Q: What does HSE06@PBE give for SnHfSrBaO₆ (space group Pmmm) (-1.6% uniaxial deformation along [010])?
A: The calculated Eg is 5.4 eV.

Task: estimate the DFT-PBE result for Al₂AsSb (space group R3m) (-2% isotropic strain within the (112̄0) plane).
Answer: cell parameter a 4.178 Å, c-axis lattice parameter 20.33 Å, D_calc 3.998 g/cm^3, ⟨dNN⟩ 2.509 Å, shortest Sb nearest-neighbour distance 2.603 Å and maximum first-shell Sb–neighbour separation r_max 2.646 Å

Q: What does PBE0@PBE give for SrMg2P2 (space group P-3m1)?
A: The calculated direct gap Eg,dir is 3.595 eV.

Q: What does GFN1-xTB (tight binding) give for Bi₃AsSe₃Te₃ (space group R3m)?
A: The cell volume per atom is 27 A^3/atom.